ZnIn2Cl4 [Pnma] by the Bethe-Salpeter equation (on r2SCAN's bands) → BSE-calculated electron–hole binding energy of the lowest-lying spin-singlet exciton 0.539 eV, first bright exciton energy above S_1 29 meV, E(first non-dark singlet) − E(S_1) 29 meV, total oscillator strength density of the lowest-lying bright exciton 1.04 per nm³, first bright exciton's oscillator strength in its most strongly absorbed polarisation 3.1 per nm³
As8O13 [R3m], gap: G0W0 by the Bethe-Salpeter equation (on r2SCAN's bands) → BSE-calculated electron–hole binding energy of the lowest-lying spin-singlet exciton 1.812 eV, E(first non-dark singlet) − E(S_1) 0.000 meV, singlet–triplet exchange splitting of the lowest exciton 427.1 meV
BaSbO2Br [Cmcm] by the Bethe-Salpeter equation (on r2SCAN's bands) → BSE-calculated electron–hole binding energy of the lowest-lying spin-singlet exciton 0.789 eV, first bright exciton energy above S_1 720 meV, singlet–triplet exchange splitting of the lowest exciton 357.7 meV
Ba2PbCeO6 [R-3] by the Bethe-Salpeter equation (on r2SCAN's bands) → BSE-calculated electron–hole binding energy of the lowest-lying spin-singlet exciton 0.729 eV, first bright exciton energy above S_1 436 meV, total oscillator strength density of the lowest-lying bright exciton 0.16 per nm³, first bright exciton's oscillator strength in its most strongly absorbed polarisation 0.5 per nm³, singlet–triplet exchange splitting of the lowest exciton 155.4 meV
Rb2SBr6 [Fm-3m], gap: G0W0 by the Bethe-Salpeter equation (on r2SCAN's bands) → BSE-calculated electron–hole binding energy of the lowest-lying spin-singlet exciton 0.612 eV, energy difference ΔE between the lowest bright exciton and the lowest singlet state 39 meV, total oscillator strength density of the lowest-lying bright exciton 1.08 per nm³, first bright exciton's oscillator strength in its most strongly absorbed polarisation 1.1 per nm³, singlet–triplet exchange splitting of the lowest exciton 459.3 meV
Na3PO2S2 [Cm], gap: G0W0 by the Bethe-Salpeter equation (on r2SCAN's bands) → BSE-calculated electron–hole binding energy of the lowest-lying spin-singlet exciton 1.614 eV, first bright exciton energy above S_1 0.000 meV, total oscillator strength density of the lowest-lying bright exciton 0.23 per nm³, first bright exciton's oscillator strength in its most strongly absorbed polarisation 0.7 per nm³, singlet–triplet exchange splitting of the lowest exciton 500.9 meV
cesium metaarsenite [Cc], gap: G0W0 by the Bethe-Salpeter equation (on r2SCAN's bands) → BSE-calculated electron–hole binding energy of the lowest-lying spin-singlet exciton 1.252 eV, first bright exciton energy above S_1 0.000 meV, total oscillator strength density of the lowest-lying bright exciton 2.43 per nm³, first bright exciton's oscillator strength in its most strongly absorbed polarisation 7.3 per nm³, singlet–triplet exchange splitting of the lowest exciton 513.8 meV
VSbO4 [Cc], gap: G0W0 by the Bethe-Salpeter equation (on r2SCAN's bands) → BSE-calculated electron–hole binding energy of the lowest-lying spin-singlet exciton 0.327 eV, energy difference ΔE between the lowest bright exciton and the lowest singlet state 0.000 meV, E(first non-dark singlet) − E(S_1) 0.000 meV, total oscillator strength density of the lowest-lying bright exciton 0.23 per nm³, first bright exciton's oscillator strength in its most strongly absorbed polarisation 0.7 per nm³, singlet–triplet exchange splitting of the lowest exciton 100.8 meV
HgU2O7 [R3m] by the Bethe-Salpeter equation (on r2SCAN's bands) → BSE-calculated electron–hole binding energy of the lowest-lying spin-singlet exciton 0.297 eV, first bright exciton energy above S_1 15 meV, total oscillator strength density of the lowest-lying bright exciton 0.60 per nm³, first bright exciton's oscillator strength in its most strongly absorbed polarisation 0.9 per nm³, singlet–triplet exchange splitting of the lowest exciton 19.6 meV
Hg2MoO2F4 [C2] by the Bethe-Salpeter equation (on r2SCAN's bands) → BSE-calculated electron–hole binding energy of the lowest-lying spin-singlet exciton 0.521 eV, E(first non-dark singlet) − E(S_1) 0.000 meV, singlet–triplet exchange splitting of the lowest exciton 503.3 meV
Cs2NaRhCl6 [Fm-3m] by the Bethe-Salpeter equation (on r2SCAN's bands) → BSE-calculated electron–hole binding energy of the lowest-lying spin-singlet exciton 2.059 eV, E(first non-dark singlet) − E(S_1) 1828 meV, singlet–triplet exchange splitting of the lowest exciton 416.5 meV
antimony trioxide [P2_1/m] by the Bethe-Salpeter equation (on r2SCAN's bands) → BSE-calculated electron–hole binding energy of the lowest-lying spin-singlet exciton 0.376 eV, first bright exciton energy above S_1 0.000 meV, total oscillator strength density of the lowest-lying bright exciton 1.98 per nm³, first bright exciton's oscillator strength in its most strongly absorbed polarisation 5.9 per nm³, singlet–triplet exchange splitting of the lowest exciton 305.5 meV